We ran HSE06+D3 on LiH3S2 [C2/m, No. 12] and found that its mean nearest-neighbour distance of S is 1.354 Å.